First-principles data

## AlMe2(OiPr) adsorbed on amorphous InGaZnO4 with 6.9 OH per nm², associative (non-dissociative) adsorption at 0.86 nm⁻²
HSE06-D3//r2SCAN+rVV10 results
remark: not checked against measurements; one small patch, and a learned potential made the glass; counts from the monomer, though the vapour can be largely dimers; the surface is metastable, as it has a lower form; a bond of the surface opens
E_ads (negative for stable adsorption): -2.91 eV